{"compound": "amorphous Si3N4 with 4.3 × 10¹⁴ F/cm² and 4.3 × 10¹⁴ NH/cm²", "system": "reaction Ru(PhEt)(Et-chd) → Ru(PhEt)* + Et-chd (Ru(PhEt)(Et-chd) = (1-ethyl-1,4-cyclohexadiene)(ethylbenzene)ruthenium), 1.16 nm² supercell, gas pressure 10 Pa", "method": "transition-state theory on r2SCAN+rVV10", "remark": "this method missed its lab check on sticking probabilities; a higher saddle may lie on the way; a lower path may exist; an approximate top, which may be no true saddle; crowded by its periodic images; its edge-sharing tetrahedra may be unusually reactive; one patch of a glass that a learned potential made; the slab has a lower form", "log10(r_net / s⁻¹) per site at 150 °C, competing reactions neglected": -14.8, "log10(r_net / s⁻¹) per site at 250 °C, competing reactions neglected": -12.1, "log10(r_net / s⁻¹) per site at 350 °C, competing reactions neglected": -10.2, "log10(r_net / s⁻¹) per site at 450 °C, competing reactions neglected": -8.9}
{"compound": "model native oxide of Mo: a-MoO3, 4.1 OH nm⁻²", "system": "reaction Ru(EtCp)2 → C14H17Ru* + H* (by C-H scission; Ru(EtCp)2 = bis(ethylcyclopentadienyl)ruthenium) at a full inhibitor layer of ethanol (bound by EtOH + OH* → C2H5O* + H2O; 3.4 per nm²), less one molecule per cell,, 1.46 nm² supercell, gas pressure 10 Pa", "method": "transition-state theory on r2SCAN+rVV10", "remark": "not checked against measurements; from a constrained structure, not a true saddle; its electronic state is in doubt; one patch of a glass that a learned potential made; the adsorbed precursor is ionized, so this holds only at about one per cell; the product can fall back, so it assumes a further step that takes 1 s; with estimated vibrations", "log10(r_net / s⁻¹) per site at 150 °C, competing reactions neglected": -3.1, "log10(r_net / s⁻¹) per site at 250 °C, competing reactions neglected": -2.7, "log10(r_net / s⁻¹) per site at 350 °C, competing reactions neglected": -3.8}
{"compound": "Ge(100)-(2×1), with one H on each dimer atom", "system": "reaction Ru(EtCp)2 → Ru(EtCp)* + EtCp* (with further changes of bonds; Ru(EtCp)2 = bis(ethylcyclopentadienyl)ruthenium), 1.28 nm² cell, gas at 10 Pa", "method": "transition-state theory on r2SCAN+rVV10", "remark": "this method missed its lab check on sticking probabilities; a lower path may exist; other bonds change too; with estimated vibrations", "log10(r_net / s⁻¹) per site at 150 °C, competing reactions neglected": -30.5, "log10(r_net / s⁻¹) per site at 250 °C, competing reactions neglected": -24.6, "log10(r_net / s⁻¹) per site at 350 °C, competing reactions neglected": -20.6, "log10(r_net / s⁻¹) per site at 450 °C, competing reactions neglected": -17.7}
{"compound": "OH-terminated amorphous Al2O3 (7.2 OH nm⁻²)", "system": "reaction O-H* + GaCl3 → O-GaCl2* + HCl at a full inhibitor layer of aniline (bound by aniline + OH* → C6H6N* + H2O; 4.5 per nm²), 1.11 nm² supercell, gas pressure 10 Pa", "method": "transition-state theory on optB88-vdW//r2SCAN+rVV10", "remark": "not checked against measurements; from a constrained structure, not a true saddle; one patch of a glass that a learned potential made; the slab has a lower form; the top may be a constrained point on the way into the layer; with estimated vibrations", "log10(r_net / s⁻¹) per site at 150 °C, competing reactions neglected": -14.5, "log10(r_net / s⁻¹) per site at 250 °C, competing reactions neglected": -12.1, "log10(r_net / s⁻¹) per site at 350 °C, competing reactions neglected": -10.5}